First-principles data

rutile GeO2 (P42/mnm), +1.5% uniaxial strain along [001]
functional: HSE06@PBE
calculated band-gap energy: 3.25 eV
experiment: unstrained GeO2 (rutile, P42/mnm): optical gap = 5.35 eV (direct-allowed transition)